LAK on r2SCAN geometries run on a-In-Ga-O (cation ratio In:Ga = 1:1), Ga atom (bonded to 4 O; to 5 O without the defect; 2.53 Å from the defect) at an O vacancy with one H 2.1 Å away (charge -1; as H on metal; the missing O was bonded to 1 In and 2 Ga; the metals nearest to the vacant site are Ga at 1.4 Å, In at 1.7 Å, Ga at 2.5 Å, Ga at 3.4 Å and Ga at 3.4 Å) (remark: such values missed their lab check; a learned potential made the glass; the structure isn't a minimum in HSE06; metals trap two of the electrons, and in HSE06 such forms are almost never as stable as charge +1) finished: quadrupole coupling C_Q of ⁷¹Ga = 29.0 MHz
HSE06 on r2SCAN geometries run on amorphous In-Ga-Zn oxide (In:Ga:Zn = 1:4:1), Ga atom (bonded to 4 O at 1.84 to 1.87 Å), defect-free, quenched sample 3 (remark: such values missed their lab check; a learned potential made the glass) finished: quadrupole coupling C_Q of ⁷¹Ga = -20.5 MHz
r²SCAN run on amorphous 2:3:1 indium-gallium-zinc oxide, Ga atom (bonded to 4 O at 1.80 to 1.92 Å) (the higher in coupling of 2 such), melt-quench model no. 3, without defects (remark: such values missed their lab check; a learned potential made the glass) finished: quadrupole coupling C_Q of ⁷¹Ga = 22.5 MHz, field-gradient asymmetry η = 0.31
HSE06 on r2SCAN geometries run on amorphous Ga-Zn oxide (Ga:Zn = 5:1), Ga atom (bonded to 4 O; 3.45 Å from the defect) at an O vacancy holding two H (charge 0; as two H on metals; the missing O was bonded to 3 Ga; nearest metals Ga at 1.7 Å, Ga at 1.9 Å, Ga at 2.1 Å, Zn at 2.9 Å and Ga at 3.0 Å) (remark: such values missed their lab check; a learned potential made the glass) finished: quadrupole coupling C_Q of ⁷¹Ga = 20.0 MHz
HSE06 on r2SCAN geometries run on a-Ga2O3, Ga atom (bonded to 4 O; to 5 O without the defect; 2.49 Å from the defect) at an O vacancy (charge +2; the missing O was bonded to 4 Ga; nearest metals Ga at 2.0 Å, Ga at 2.1 Å, Ga at 2.5 Å, Ga at 2.7 Å and Ga at 3.1 Å) (remark: such values missed their lab check; a learned potential made the glass) finished: quadrupole coupling C_Q of ⁷¹Ga = 14.5 MHz
HSE06 on r2SCAN geometries run on a-Ga-Zn-O (cation ratio Ga:Zn = 1:1), Ga atom (neighbours O at 1.81, 1.82, 1.83 and 1.86 Å; nearest metal Zn at 2.81 Å; 2.29 Å from the defect) at interstitial H (charge +1; as a hydroxyl; nearest metals Ga at 2.3 Å, Ga at 2.3 Å, Zn at 2.4 Å, Ga at 2.7 Å and Zn at 3.0 Å) (remark: such values missed their lab check; a learned potential made the glass; includes a lasting rearrangement of the glass) finished: quadrupole coupling C_Q of ⁷¹Ga = -15.0 MHz, field-gradient asymmetry η = 0.46
LAK on r2SCAN geometries run on a-Ga-Zn-O (cation ratio Ga:Zn = 2:1), Ga atom (bonded to 4 O; 2.34 Å from the defect) at an O vacancy (charge +2; the missing O was bonded to 2 Ga and 2 Zn; nearest metals Ga at 2.1 Å, Ga at 2.3 Å, Zn at 2.4 Å, Zn at 2.7 Å and Ga at 3.6 Å) (remark: such values missed their lab check; a learned potential made the glass) finished: quadrupole coupling C_Q of ⁷¹Ga = -38.7 MHz
HSE06 on r2SCAN geometries run on a-InGaZnO4 cooled at a rate of 3 × 10¹² K/s, Ga atom (bonded to 4 O; 3.67 Å from the defect) at an O vacancy (charge +2; the missing O was bonded to 1 In, 1 Ga and 1 Zn; nearest metals In at 2.1 Å, Ga at 2.4 Å, Zn at 2.7 Å, Ga at 3.6 Å and Ga at 3.7 Å) (remark: such values missed their lab check; a learned potential made the glass; includes a lasting rearrangement of the glass; the sign means little, as η is near 1) finished: quadrupole coupling C_Q of ⁷¹Ga = -20.2 MHz
LAK on r2SCAN geometries run on amorphous Ga-Zn oxide (Ga:Zn = 1:5), Ga atom (bonded to 4 O; 3.84 Å from the defect) at an O vacancy holding one H (charge -1; as H on metal; the missing O was bonded to 2 Ga and 1 Zn; nearest metals Ga at 1.4 Å, Ga at 1.6 Å, Zn at 1.7 Å, Zn at 3.2 Å and Zn at 3.3 Å) (remark: such values missed their lab check; a learned potential made the glass; it may ionize in a larger cell; metals trap two of the electrons, and in HSE06 such forms are almost never as stable as charge +1) finished: quadrupole coupling C_Q of ⁷¹Ga = -22.6 MHz
LAK on r2SCAN geometries run on amorphous 1:1:2 indium-gallium-zinc oxide, Ga atom (bonded to 4 O; 3.75 Å from the defect) at an O vacancy with one H 3.1 Å away (charge -1; as H on metal; the missing O was bonded to 2 Ga and 1 Zn; the metals nearest to the vacant site are In at 1.8 Å, Zn at 2.1 Å, Ga at 2.7 Å, In at 3.0 Å and Ga at 3.1 Å) (remark: such values missed their lab check; a learned potential made the glass; it may ionize in a larger cell; metals trap two of the electrons, and in HSE06 such forms are almost never as stable as charge +1; the sign means little, as η is near 1) finished: quadrupole coupling C_Q of ⁷¹Ga = 16.6 MHz
HSE06 on r2SCAN geometries run on a-In-Ga-O (cation ratio In:Ga = 2:1), Ga atom (bonded to 5 O at 1.86 to 2.06 Å), melt-quench model no. 5, without defects (remark: such values missed their lab check; a learned potential made the glass) finished: quadrupole coupling C_Q of ⁷¹Ga = 13.2 MHz
HSE06 on r2SCAN geometries run on a-In-Ga-O (cation ratio In:Ga = 1:5), Ga atom (bonded to 5 O at 1.86 to 2.21 Å), melt-quench model no. 8, without defects (remark: such values missed their lab check; a learned potential made the glass) finished: quadrupole coupling C_Q of ⁷¹Ga = -25.4 MHz
HSE06 on r2SCAN geometries run on amorphous 3:2:1 indium-gallium-zinc oxide, Ga atom (bonded to 4 O; 3.55 Å from the defect) at an O vacancy holding two H (charge +2; as one H on metal and a hydroxyl; the missing O was bonded to 2 In and 2 Ga; nearest metals Ga at 1.7 Å, In at 2.3 Å, In at 2.4 Å, Ga at 2.6 Å and In at 3.5 Å) (remark: such values missed their lab check; a learned potential made the glass) finished: quadrupole coupling C_Q of ⁷¹Ga = -35.3 MHz
HSE06 on r2SCAN geometries run on a-In-Ga-O (cation ratio In:Ga = 1:2), Ga atom (bonded to 4 O; 3.55 Å from the defect) at an O vacancy (charge +2; the missing O was bonded to 2 In and 1 Ga; nearest metals Ga at 2.2 Å, In at 2.5 Å, Ga at 2.5 Å, In at 2.9 Å and In at 3.5 Å) (remark: such values missed their lab check; a learned potential made the glass) finished: quadrupole coupling C_Q of ⁷¹Ga = 19.2 MHz
r²SCAN run on amorphous In-Ga-Zn oxide (In:Ga:Zn = 1:3:6), Ga atom (bonded to 4 O; 3.41 Å from the defect) at an O vacancy holding one H (charge -1; as H on metal; the missing O was bonded to 2 Ga and 1 Zn; nearest metals Ga at 1.7 Å, Zn at 1.9 Å, Ga at 2.5 Å, Zn at 3.2 Å and Ga at 3.3 Å) (remark: such values missed their lab check; a learned potential made the glass; it may ionize in a larger cell; metals trap two of the electrons, and in HSE06 such forms are almost never as stable as charge +1) finished: quadrupole coupling C_Q of ⁷¹Ga = 11.4 MHz, field-gradient asymmetry η = 0.77
r²SCAN run on a-Ga-Zn-O (cation ratio Ga:Zn = 1:2), Ga atom (bonded to 4 O at 1.81 to 1.86 Å), melt-quench model no. 4, without defects (remark: such values missed their lab check; a learned potential made the glass) finished: quadrupole coupling C_Q of ⁷¹Ga = 12.2 MHz, field-gradient asymmetry η = 0.47
r²SCAN run on amorphous 2:1:3 indium-gallium-zinc oxide, Ga atom (bonded to 4 O; 3.06 Å from the defect) at interstitial H (charge -1; as a hydroxyl; nearest metals Zn at 2.3 Å, Zn at 2.4 Å, Zn at 2.5 Å, Zn at 2.6 Å and In at 2.8 Å) (remark: such values missed their lab check; a learned potential made the glass; metals trap two of the electrons, and in HSE06 such forms are almost never as stable as charge +1; includes a lasting rearrangement of the glass) finished: quadrupole coupling C_Q of ⁷¹Ga = 13.7 MHz, field-gradient asymmetry η = 0.70
LAK on r2SCAN geometries run on amorphous 1:3:2 indium-gallium-zinc oxide, Ga atom (bonded to 4 O; 3.41 Å from the defect) at an O vacancy (charge +2; the missing O was bonded to 1 In, 2 Ga and 1 Zn; nearest metals In at 2.1 Å, Zn at 2.3 Å, Ga at 2.4 Å, Ga at 2.4 Å and In at 2.8 Å) (remark: such values missed their lab check; a learned potential made the glass) finished: quadrupole coupling C_Q of ⁷¹Ga = -14.5 MHz